* GeO$_{6}$SrTe in #149, Sr-site Li: r2SCAN with HSE06 band edges (remark: further charges may be stable) ZPL of the conduction-band-to-defect transition (initial charge state 0) 3.59 eV, Franck–Condon shift for electron capture at charge 0 1.25 eV, mean phonon energy ħω for electron capture at q = 0 63 meV, lower limit on the Huang–Rhys factor for electron capture by a center of charge 0 19.9, classical activation energy for non-radiative electron capture by a centre of charge 0 1.09 eV, peak photon energy emitted if electron capture by the 0 charge state is radiative 2.34 eV
* Cu2ZnIn2S5 in Cm, Cr on Zn's site: r2SCAN with HSE06 band edges ZPL of the conduction-band-to-defect transition (initial charge state +1) 0.70 eV, Franck–Condon shift for electron capture at charge +1 0.15 eV, mean phonon energy ħω for electron capture at q = +1 34 meV, lower limit on the Huang–Rhys factor for electron capture by a center of charge +1 4.4, classical activation energy for non-radiative electron capture by a centre of charge +1 0.49 eV, peak photon energy emitted if electron capture by the +1 charge state is radiative 0.54 eV
* Ba$_{3}$BrInSe$_{4}$ in #140, Ba monovacancy, Wyckoff position 8h (0.15, 0.65, 0): r2SCAN+rVV10 with HSE06 band edges (remark: further charges may be stable) ZPL of the conduction-band-to-defect transition (initial charge state -1) 2.25 eV, Franck–Condon shift for electron capture at charge -1 0.91 eV, mean phonon energy ħω for electron capture at q = -1 17 meV, lower limit on the Huang–Rhys factor for electron capture by a center of charge -1 55.2, classical activation energy for non-radiative electron capture by a centre of charge -1 0.49 eV, peak photon energy emitted if electron capture by the -1 charge state is radiative 1.33 eV
* O$_{2}$Te in #43, O monovacancy: r2SCAN with HSE06 band edges (remark: further charges may be stable) ZPL of the conduction-band-to-defect transition (initial charge state +1) 2.53 eV, Franck–Condon shift for electron capture at charge +1 0.83 eV, mean phonon energy ħω for electron capture at q = +1 54 meV, classical activation energy for non-radiative electron capture by a centre of charge +1 0.87 eV, peak photon energy emitted if electron capture by the +1 charge state is radiative 1.70 eV, emission bandwidth at 300 K for electron capture by a center of charge +1 0.56 eV
* chalcopyrite AsGa$_{2}$Sb, As-site O: r2SCAN+rVV10 with HSE06 band edges ZPL of the conduction-band-to-defect transition (initial charge state +1) 0.60 eV, Franck–Condon shift for electron capture at charge +1 0.06 eV, peak photon energy emitted if electron capture by the +1 charge state is radiative 0.54 eV, emission bandwidth at 300 K for electron capture by a center of charge +1 0.13 eV
* AlGaO$_{4}$Zn in #74, Zn monovacancy: r2SCAN with HSE06 band edges ZPL of the conduction-band-to-defect transition (initial charge state -1) 2.86 eV, Franck–Condon shift for electron capture at charge -1 1.20 eV, mean phonon energy ħω for electron capture at q = -1 72 meV, lower limit on the Huang–Rhys factor for electron capture by a center of charge -1 16.7, classical activation energy for non-radiative electron capture by a centre of charge -1 0.58 eV, peak photon energy emitted if electron capture by the -1 charge state is radiative 1.66 eV
* rock-salt SrO in Fm-3m, Li on Sr's site: r2SCAN with HSE06 band edges (remark: further charges may be stable) ZPL of the conduction-band-to-defect transition (initial charge state 0) 3.84 eV, Franck–Condon shift for electron capture at charge 0 0.87 eV, mean phonon energy ħω for electron capture at q = 0 41 meV, lower limit on the Huang–Rhys factor for electron capture by a center of charge 0 21.5, classical activation energy for non-radiative electron capture by a centre of charge 0 2.54 eV, peak photon energy emitted if electron capture by the 0 charge state is radiative 2.97 eV
* Ca4Si2O7F2 in P21/c, Cl on O's site, site 4e at 0.3 0.54 0.84: r2SCAN with HSE06 band edges E$_{ZPL}$ (hole capture, initial charge -1) 4.87 eV, d$_{FC}$ (hole capture, initial charge state -1) 1.64 eV, average phonon energy ⟨ħω⟩ for hole trapping at a defect of charge -1 62 meV, lower limit on the Huang–Rhys factor for hole capture by a center of charge -1 26.3, classical barrier height E$_{b}$ for nonradiative h⁺ capture at q = -1 1.58 eV, luminescence band maximum for radiative capture of a hole by the defect with charge -1 3.22 eV
* GaTeCl in Pnnm, Si on Ga's site: r2SCAN+rVV10 with HSE06 band edges E$_{ZPL}$ (hole capture, initial charge 0) 2.02 eV, d$_{FC}$ (hole capture, initial charge state 0) 0.69 eV, average phonon energy ⟨ħω⟩ for hole trapping at a defect of charge 0 17 meV, lower limit on the Huang–Rhys factor for hole capture by a center of charge 0 41.3, classical barrier height E$_{b}$ for nonradiative h⁺ capture at q = 0 0.65 eV, luminescence band maximum for radiative capture of a hole by the defect with charge 0 1.34 eV
* beta-O$_{5}$V$_{2}$, O interstitial: r2SCAN+rVV10 with HSE06 band edges E$_{ZPL}$ (hole capture, initial charge 0) 2.00 eV, d$_{FC}$ (hole capture, initial charge state 0) 0.93 eV, luminescence band maximum for radiative capture of a hole by the defect with charge 0 1.07 eV, emission FWHM at 300 K for hole capture in charge state 0 0.66 eV
* GeS$_{2}$ in #122, H at an interstitial site: r2SCAN with HSE06 band edges E$_{ZPL}$ (hole capture, initial charge -1) 2.00 eV, d$_{FC}$ (hole capture, initial charge state -1) 0.63 eV, average phonon energy ⟨ħω⟩ for hole trapping at a defect of charge -1 39 meV, lower limit on the Huang–Rhys factor for hole capture by a center of charge -1 16.2, classical barrier height E$_{b}$ for nonradiative h⁺ capture at q = -1 0.74 eV, luminescence band maximum for radiative capture of a hole by the defect with charge -1 1.37 eV
* K2NiF4-type Ca$_{2}$O$_{4}$Si, O interstitial: r2SCAN with HSE06 band edges E$_{ZPL}$ (hole capture, initial charge -1) 3.13 eV, d$_{FC}$ (hole capture, initial charge state -1) 2.31 eV, average phonon energy ⟨ħω⟩ for hole trapping at a defect of charge -1 32 meV, lower limit on the Huang–Rhys factor for hole capture by a center of charge -1 72.9, classical barrier height E$_{b}$ for nonradiative h⁺ capture at q = -1 0.07 eV
* BNaO$_{8}$S$_{2}$ in #13, B-site Si: r2SCAN with HSE06 band edges E$_{ZPL}$ (hole capture, initial charge -1) 4.19 eV, d$_{FC}$ (hole capture, initial charge state -1) 1.68 eV, average phonon energy ⟨ħω⟩ for hole trapping at a defect of charge -1 67 meV, classical barrier height E$_{b}$ for nonradiative h⁺ capture at q = -1 0.93 eV, luminescence band maximum for radiative capture of a hole by the defect with charge -1 2.51 eV, emission FWHM at 300 K for hole capture in charge state -1 0.85 eV
* AlSnSbO6 in P-31c, Sn on Sb's site: r2SCAN with HSE06 band edges (remark: further charges may be stable) ZPL of the conduction-band-to-defect transition (initial charge state 0) 2.18 eV, Franck–Condon shift for electron capture at charge 0 1.12 eV, mean phonon energy ħω for electron capture at q = 0 57 meV, lower limit on the Huang–Rhys factor for electron capture by a center of charge 0 19.8, classical activation energy for non-radiative electron capture by a centre of charge 0 0.25 eV, peak photon energy emitted if electron capture by the 0 charge state is radiative 1.06 eV
* beta-N$_{4}$Si$_{3}$, N-site B, Wyckoff 2c, x = 1/3, y = 2/3, z = 0.25: DD-RSH-CAM E$_{ZPL}$ (hole capture, initial charge -1) 4.39 eV, d$_{FC}$ (hole capture, initial charge state -1) 1.00 eV, average phonon energy ⟨ħω⟩ for hole trapping at a defect of charge -1 75 meV, lower limit on the Huang–Rhys factor for hole capture by a center of charge -1 13.4, classical barrier height E$_{b}$ for nonradiative h⁺ capture at q = -1 2.89 eV, luminescence band maximum for radiative capture of a hole by the defect with charge -1 3.39 eV
* Hf$_{3}$N$_{4}$ in #12, N monovacancy, Wyckoff site 4i, x = 0.15, y = 0, z = 0.34: r2SCAN with HSE06 band edges (remark: further charges may be stable) E$_{ZPL}$ (hole capture, initial charge +2) 1.23 eV, d$_{FC}$ (hole capture, initial charge state +2) 0.49 eV, average phonon energy ⟨ħω⟩ for hole trapping at a defect of charge +2 47 meV, lower limit on the Huang–Rhys factor for hole capture by a center of charge +2 10.4, classical barrier height E$_{b}$ for nonradiative h⁺ capture at q = +2 0.27 eV, luminescence band maximum for radiative capture of a hole by the defect with charge +2 0.73 eV